| crystal | symmetry | theory | remark | result |
|---|---|---|---|---|
| GeO₂ | C2/c | r²SCAN | - | electron effective mass at 4° from the normal to the ab plane 0.36 m0; electron mass parallel to the b-axis 0.38 m0; electron mass 4° off the a-axis 0.39 m0 |
| Sb3Te | Pmm2 | r2SCAN+rVV10 | - | abs. cross section per particle volume (small sphere in water, 400–700 nm) 6.4 μm²/μm³; abs. cross section per particle volume (small sphere in water, 700–1350 nm) 1.4 μm²/μm³ |
| DyZn₁₂ | I4/mmm | r²SCAN | metallic, and in good metals electrons carry most of the heat | κ_el at room temperature from the Wiedemann–Franz relation 73 W/(m·K); Pugh's ductility index (B/G) 1.56; longitudinal sound velocity 4.70 km s⁻¹; transverse speed of sound 2.76 km s⁻¹; average elastic wave velocity v_m 3.06 km s⁻¹; Debye temperature (Θ_D) 369 K; minimum phonon thermal conductivity 0.93 W/(m·K) |
| C₁₄H₈Cl₂N₂O | P-1 | r2SCAN+rVV10 | - | formation enthalpy -0.02 eV/atom |
| C₁₁H₁₆Cl₄ | P2₁ | r2SCAN+rVV10 | - | density of states effective mass for electrons 6.4 m0; CB effective density of states at room temperature 4e+20 cm^-3; energy separation to the next conduction band 0.13 eV; hole eff. mass 29 m0; m_dh* 14 m0; N_V (300 K) 1.3e+21 cm^-3 |
| Ca₃Pt₄Si₄ | Immm | r²SCAN | - | reflectance at 450 nm 50 %; reflectance at 550 nm 58 %; reflectance at 633 nm 59 %; reflectance at 650 nm 60 % |
| K₃LuCl₆ | R-3 | r2SCAN+rVV10 | - | mean net atomic charge of K from Bader analysis 0.87 e; mean net atomic charge of Lu from Bader analysis 2.14 e; mean net atomic charge of Cl from Bader analysis -0.79 e |
| MgCr₂Sb₂(PO₄)₄ | P-1 | r2SCAN+U | - | rigidity modulus 28.4 GPa; Young modulus 73.1 GPa; ν 0.29; theoretical density 3.66 g/cm³; B 52.8 GPa; universal anisotropy index (5G_V/G_R + K_V/K_R − 6) 1.3 |
| GeAsS | Pnna | r2SCAN with spin–orbit coupling | - | magnitude of the valence-band spin splitting 0.00 meV; valence-band spin-splitting coefficient α 0.00 eV Å; spin splitting of the conduction band 0.00 meV; CB spin-splitting coefficient α 0.00 eV Å |
| ThCrB4 | Pbam | r²SCAN | - | average Bader volume of Th 18.1 Å3; average Bader volume of Cr 9.9 Å3; average Bader volume of B 9.1 Å3 |
| Ru₂Rh₃Pt₄ | C2/m | r²SCAN | - | average Bader volume of Ru 13.0 Å3; average Bader volume of Rh 13.5 Å3; average Bader volume of Pt 15.7 Å3 |
| C₄H₄BrCu₃N₆ | P-1 | r2SCAN+rVV10 | - | CBM effective mass 2.10 m0 |